First-principles data

At the HSE06 level, a Cd substitutional on Ga paired with a Ge substitutional on Ga in wurtzite GaN (P63mc) (charge +1, spin 1/2, about C1 symmetry, nucleus: Ga with 4 N at 1.93 to 1.95 Å, 1.95 Å from the atom with the most spin, the lower in isotropic coupling's size of 2 such) (remark: the isotropic part lacks core polarization) shows a principal ⁶⁹Ga hyperfine value (smallest in size) of -83.2 MHz, a principal ⁶⁹Ga hyperfine value (middle in size) of -86.5 MHz and a principal ⁶⁹Ga hyperfine value (largest in size) of -87.8 MHz.
At the r2SCAN level, Li migration by the vacancy mechanism in OsAl (Pm-3m) (on Al's site, paired with a vacancy of Al) (remark: not checked against measurements; a lower, disordered structure isn't counted; in the lowest pair an atom of Os has filled the Al vacancy and left its own site empty) shows a solute-vacancy binding energy (positive if they attract) of 0.37 eV.
At the RPBE//rev-vdW-DF2 level, SiHCl3* → SiCl3* + H* on Si-terminated PtSi(011) (b < a < c) with 6.3 Cl nm⁻² preadsorbed (periodic surface cell of 1.58 square nanometres) (remark: the surface itself rearranges; the reactant is unbound in this method, so this means little) shows an activation barrier from the adsorbed reactant of 2.39 eV.
According to transition-state theory on rev-vdW-DF2//r²SCAN+rVV10, the reaction O-Al(iBu)2* + H2O → O-Al(iBu)(OH)* + isobutane (co-reactant's ligand exchange; following O-H* + Al(iBu)3 → O-Al(iBu)2* + isobutane; the grafted Al is bonded to one O and one OH of the surface) on hydroxylated α-cristobalite SiO2(101) (single silanols, 4.9 OH/nm²) (computational cell spanning 1.63 nm^2) (remark: r2SCAN+rVV10 missed its lab check on barriers) has a log10 of the rate of crossing the barrier in s⁻¹ (from the gas at 1 Torr, per free site, 300 °C) of 4.5, a log10 of the rate of crossing the barrier in s⁻¹ (from the gas at 1 Torr, per free site, 400 °C) of 4.1, a log10 of the rate constant of crossing the barrier in s⁻¹ (from the adsorbed state, 100 °C) of 6.5, a log10 of the rate constant of crossing the barrier in s⁻¹ (from the adsorbed state, 200 °C) of 7.7, a log10 of the rate constant of crossing the barrier in s⁻¹ (from the adsorbed state, 300 °C) of 8.5 and a log10 of the rate constant of crossing the barrier in s⁻¹ (from the adsorbed state, 400 °C) of 9.0.
At the harmonic transition-state theory on r²SCAN+rVV10//rev-vdW-DF2 level, the elementary step *CH3CH2I → *C2H5 + *I on Ir(111) in the presence of 1.9 adsorbed MeCp per nm² (periodic surface cell of 1.61 square nanometres) (remark: the same calculation in rev-vdW-DF2 missed its lab check on clean surfaces' barriers; any barrier to entering the layer is left out; further bonds break past the saddle) shows a log10 of the reaction probability per collision from the gas (300 °C, if the layer doesn't block it) of 0.0.
According to PBEsol, H at the Σ27 (115)[1-10] symmetric tilt grain boundary in fcc Cu (one solute atom per 1.00 nm²) (remark: only its sign in r2SCAN was checked against measurements) has a Rice-Wang change in the work of separation per solute atom (negative if embrittling) (solute at its most stable site on either fracture surface) of -0.56 eV.
According to HISS, an N-vacancy–2F complex near the interface of a Si3N4 overlayer on the polar Al0.25Ga0.75N faces (1.4 Å into Al0.25Ga0.75N from its metal-face (0001) plane, which forms interface 1 with Si3N4) (remark: one site in one model; shallow levels aren't counted) has a stable charge with the Fermi level at the VBM of Al0.25Ga0.75N of 1 e and a stable charge with the Fermi level at the CBM of Al0.25Ga0.75N of -1 e.
According to rev-vdW-DF2, CH3CHOH adsorbed on C6H6-precovered Mo(110) with 1.7 C6H6 per nm² (periodic surface cell of 1.75 square nanometres) has a net Bader charge on the adsorbate of -0.53 e, a work function change on adsorption of -0.25 eV and a highest harmonic wavenumber of the adsorbate of 3486 cm-1.